| Crystal | Space group | System | Theory | Remark | WF [eV] |
|---|---|---|---|---|---|
| ZrMo4 | I4/m | (100) surface, 7.2 Å film | HSEsol | - | 4.43 |
| ZrTiAs2 | P63mc | (11-20) surface, 9.2 Å film | PBEsol | - | 4.09 |
| TiRuFeAl (110) surface | No. 216 | 4.2-Å-thick slab | BEEF-vdW | doubtful | 4.56 |
| CoSe2 | - | slab model of the (001) surface, around 10 Å in thickness | r²SCAN | - | 5.42 |
| LaPtGe2 (001) surface | No. 63 | 11.0-Å-thick slab | HISS | - | 3.96 |
| HfTaS2Se2 | C2/m | sheet, 1 layer | r²SCAN+rVV10+SOC | doubtful | 5.07 |
| Sc5FeZn4 (110) surface | No. 123 | 4.6-Å-thick slab | r²SCAN | - | 3.36 |
| NbIr8 | I4/mmm | (110) surface, 11.6 Å film | r²SCAN+SOC | - | 5.28 |
| Ni3In | Pm-3m | (311) surface, 6.7 Å film | HSE06 | doubtful | 4.30 |
| Sc2Ir6B | Fm-3m | (111) surface, 13.8 Å film | HSE12s | - | 5.16 |
| Y4CS3 (100) surface | No. 139 | 8.1-Å-thick slab | r²SCAN | - | 2.34 |
| TaPd3 | P63/mmc | (10-11) surface, 13.2 Å film | PBEsol | - | 4.28 |